Computed values

[DFT-LDA] tetragonal (P42/nmc) HfO2 with La on 6.25% of the cation sites and V on 6.25% of the cation sites, stress-free, one quasi-random Hf28La2V2O64 cell (remark: not checked against measurements; the tetragonal cell is distorted, and is tetragonal only on average): shortest cell edge in the pseudocubic setting = 5.040 Å, length of the middle pseudocubic axis = 5.070 Å, longest cell edge in the pseudocubic setting = 5.125 Å
[hybrid DFT (HSE06)] zircon-type hafnium silicate, Hf-site Ti, charge +1, spin 1/2, about C1 symmetry, nucleus: O with 1 Si at 1.61 Å and 2 Hf at 2.11 to 2.26 Å, 2.62 Å from the atom with the most spin: smallest-magnitude principal value of the ¹⁷O hyperfine tensor = 4.12 MHz, oxygen-17 hyperfine interaction tensor eigenvalue with the middle absolute value = 4.23 MHz, ¹⁷O A-tensor eigenvalue of largest magnitude = -13.2 MHz, core spin-polarisation contribution to A_iso(¹⁷O) = 4.64 MHz
[optB88-vdW//rev-vdW-DF2] the reaction SiH3Cl* → SiH2Cl* + H* on Si-terminated CoSi2(111) precovered with 2.7 Me-amd per nm², 1.49 nm² cell, Me-amd: N,N'-dimethylacetamidinate (remark: the same calculation in rev-vdW-DF2 missed its lab check on clean surfaces' barriers; the layer has a lower arrangement that the search missed; DFT didn't follow the whole path): forward activation barrier from the adsorbed reactant = 0.29 eV
[r2SCAN on HSE06 geometries] 4H-silicon carbide, Si-site Sc neighboring a Si-on-C antisite, 4H polytype, charge 0, spin 1/2, on the quasi-cubic site of C and the quasi-cubic site of Si, about C3v symmetry, nucleus: Sc with 4 C at 2.07 to 2.28 Å and 4 Si at 2.53 to 2.63 Å, part of the defect, 2.53 Å from the atom with the most spin: integrated spin magnetization in the atom's Voronoi volume = 0.168 electrons